Computed values

r2SCAN run on amorphous InGaZnO_x (In/Ga/Zn molar ratio 2/2/1), Ga atom (bonded to 4 O at 1.85 to 1.87 Å), melt-quench model no. 6, without defects (remark: such values missed their lab check; a learned potential made the glass) finished: gallium-71 quadrupolar coupling C_Q = 17.3 MHz, EFG asymmetry parameter η = 0.07
rev-vdW-DF2 run on TaNBr2_ad → TaBr2_ad + N_ad on TaN(10-11) (ε phase, N termination) (remark: the saddle has no imaginary mode on a rigid slab) finished: stretched Ta-N bond length in the TS geometry (bond breaking) = 3.42 Å, net Bader charge of the adsorbate at the transition state = -0.99 e, E_ZPE(TS) − E_ZPE(IS) = -0.03 eV
transition-state theory on rev-vdW-DF2//r²SCAN+rVV10 run on hydroxylated hexagonal La2O3(0001), with 10.0 OH per nm², reaction O-HfCl3* + H2O → O-HfCl2(OH)* + HCl (co-reactant's ligand exchange; following O-H* + HfCl4 → O-HfCl3* + HCl; the grafted Hf is bonded to one O and two OH of the surface), 1.20 nm² cell (remark: r2SCAN+rVV10 missed its lab check on barriers; a higher saddle may lie on the way; a lower path may exist; the barrier may be largely the molecule's release from another site) finished: log10(rate/s⁻¹) per free site from the gas at 1 Torr, 200 °C = -6.0, log10(rate/s⁻¹) per free site from the gas at 1 Torr, 300 °C = -4.7, log10(rate/s⁻¹) per free site from the gas at 1 Torr, 400 °C = -3.8, log₁₀ of the first-order rate constant for reaction from the adsorbed state, in s⁻¹, at 100 °C = -8.0, log₁₀ of the first-order rate constant for reaction from the adsorbed state, in s⁻¹, at 200 °C = -3.7, log₁₀ of the first-order rate constant for reaction from the adsorbed state, in s⁻¹, at 300 °C = -1.0
r²SCAN ΔSCF run on underdense amorphous InGaZnO4 of density 5.53 g/cm³, metal atom (of those within 4 Å) whose 1s level changes most at interstitial H (charge +1) (remark: not checked against measurements; a learned potential made the glass; without the cell's charged background, about 0.2 eV higher per unit of positive charge; some sites include a lasting rearrangement of the glass) finished: In 3d XPS binding-energy shift from the element's average in the defect-free film (mean over the 7 sites 5-fold coordinated by O) = 0.38 eV, In 3d XPS binding-energy shift from the element's average in the defect-free film (mean over the 4 sites 6-fold coordinated by O) = -0.04 eV
r²SCAN+rVV10 run on shorted metal/Al0.67Sc0.33N/metal structure ((0001)-oriented wurtzite film, Zr(0001) electrodes), single-domain film 8 cation planes thick, less abundant cation ordered in zigzag chains, hexagonal close-packed zirconium strained to match the film (remark: not checked against measurements; an interface reacted) finished: normalized out-of-plane polarization P/P_bulk in the middle of the film = 100 %
B2GP-PLYP-D3(BJ)//ωB97X-D3(BJ) run on gaseous RuH3, name: ruthenium trihydride (remark: not checked against measurements) finished: vertical ionization energy = 8.89 eV, adiabatic ionization energy (rearranged cation) = 7.74 eV, vertical electron affinity = 0.93 eV
optB86b-vdW on r²SCAN geometries run on Mo2N (I41/amd), Cu on Mo's site, rich limits set by the pure elements or spontaneous vacancies, ignoring other compounds (remark: not checked against measurements; the host's order may not be its lowest; the perfect host can distort, which makes this less sure; may not be converged with the cell's size) finished: solution energy of Cu under Mo-rich conditions, relative to bulk Cu = 0.34 eV, solution energy of Cu under N-rich conditions, relative to bulk Cu = 0.09 eV
r²SCAN+rVV10 run on SiMe3(NH2) adsorbed on α-cristobalite SiO2(101) with 4.9 single silanols per nm², coverage 0.61 per nm², intact (remark: this method missed its lab check) finished: E_slab+ads − E_slab − E_ads,free = -0.89 eV